{"compound": "α-cristobalite SiO2(101) surface with 4.9 single silanol groups per nm²", "system": "surface O atom (bonded to H and Si, and to Zr of the adsorbate; level with the adsorbate-free surface's top heavy atom) beside the adsorbed product of the step O-Zr(NMe2)3* → O-ZrH(NMe2)2* + MeN=CH2 (earlier: Zr(NMe2)4 binds at O-H and loses NMe2 as HNMe2), coverage 0.61 per nm²", "method": "r2SCAN+rVV10", "remark": "the product may have lower forms", "oxygen–hydrogen bond length [Å]": 0.96, "oxygen–silicon bond length [Å]": 1.65, "substrate–adsorbate bond distance d(O–Zr) [Å]": 2.52}
{"compound": "Nb4AlC3", "space_group": "P63/mmc", "system": "r2SCAN structure", "method": "r2SCAN + Boltzmann transport with a constant mean free path", "remark": "this method missed its lab check; so anisotropic that a polycrystal's value can lie far from the mean", "weak-field ordinary Hall coefficient at 295 K with the magnetic field along the a axis [×10⁻¹⁰ m³/C]": -12.2, "295 K low-field ordinary Hall coefficient (B along c, electrons negative, holes positive) [×10⁻¹⁰ m³/C]": -3.62, "direction-averaged ordinary low-field Hall coefficient R_H at 295 K (negative for electrons) [×10⁻¹⁰ m³/C]": -9.37}
{"compound": "ZrO2:Ce (Pca2₁, Ce on 6.25% of cation sites)", "system": "(111) film at -3% biaxial strain, one quasi-random Zr30Ce2O64 cell, lowest unconstrained path found for polarization reversal in 32 formula units", "method": "r²SCAN", "remark": "not checked against measurements; the path passes a structure below both polar states", "polarization switching barrier [meV per formula unit]": 3.8}
{"compound": "methyl-terminated OSG (SiCOH) with Me/Si ≈ 0.33 (Si30C10O55H30 cell)", "system": "reaction Si-CH3 + H2O → Si-OH + CH4 of one molecule with one Si-CH3 bond, at one 1.83 Å bond picked as typical, with the attacked Si bonded to O at 1.61, O at 1.63, O at 1.65 and C at 1.83 Å, and the leaving C to 3 H and 1 Si at angles of 110°, 111° and 112° to the bond", "method": "rev-vdW-DF2 on r2SCAN+rVV10 geometries", "remark": "barely checked against measurements; the glass is a bond-switching model; probably about 0.2 eV too low, to judge by coupled cluster on molecules", "reaction barrier measured from the free molecule and the empty glass [eV]": 1.82, "reaction barrier measured from the molecule's most stable state beside the bond [eV]": 2.24}
{"compound": "Hf(NH3)F4/HfN(100) with mixed Hf/N termination", "method": "r2SCAN+rVV10//rev-vdW-DF2", "remark": "the same calculation in rev-vdW-DF2 missed its lab check; the program warned about an electronic state", "E_form using solid Hf and HF, NH3 and H2 gases as references [eV]": -11.84}
{"compound": "an O vacancy near the interface of amorphous HfO2 on amorphous InGa3Zn2O8", "system": "2.0 Å into the amorphous HfO2 from interface 1, at a site bonded to 3 Hf + 1 Zn, Fermi level at the VBM of amorphous InGa3Zn2O8, against O2 molecules", "method": "HISS", "remark": "one site in one model; not checked against measurements", "E_f (q = 0) [eV]": 6.18}
{"compound": "otherwise H-covered Si(110)", "system": "reaction SiH3* + H* → SiH2* + H2(g) (elimination from an adsorbed fragment; the group's H leaves with the other site's H) at two bonded surface atoms (Ge-SiH3 and Ge-H), 1.25 nm² cell", "method": "r2SCAN+rVV10", "zero-point correction to the activation barrier [eV]": -0.08}
{"compound": "amorphous Si3N4 with surface densities of 4.3 NH2 and 4.3 NH per nm²", "system": "reaction [C2H3O2]* + WF6 → F* + [C2H3O2]WF5 at a full inhibitor layer of acetic acid (bound by AcOH + NH2* → C2H3O2* + NH3; 4.3 per nm²), less one molecule per cell,, 1.16 nm² cell, gas at 10 Pa", "method": "transition-state theory on rev-vdW-DF2//r2SCAN+rVV10", "remark": "not checked against measurements; a higher saddle may lie on the way; an unconfirmed saddle; its edge-sharing tetrahedra may be unusually reactive; one patch of a glass that a learned potential made; the by-product is still bonded; the slab has a lower form; with estimated vibrations", "log10 of the net rate per site in s⁻¹ at 250 °C, ignoring competing reactions": -10.9, "log10 of the net rate per site in s⁻¹ at 400 °C, ignoring competing reactions": -8.6, "log10 of the net rate per site in s⁻¹ at 550 °C, ignoring competing reactions": -7.0}